Simulation summary

HSE06 predicts that magnesium sulfate in I-4 (+1% uniaxial strain along [001]) has a calculated band gap E_g of 7.40 eV.